[rev-vdW-DF2] Ru(CH2CHCHCH2)(PhEt) adsorbed on Ru(0001) precovered with 7.5 NH per nm², 1.59 nm² cell, PhEt: ethylbenzene (remark: this method missed its lab check on clean surfaces; an adsorbate's ring lies on the surface, and has nearly left its metal; a bond is so stretched that an adsorbate may be little more than its pieces; the layer has a lower arrangement that the search missed): change in adsorption energy from the clean surface (positive if weaker) = 1.93 eV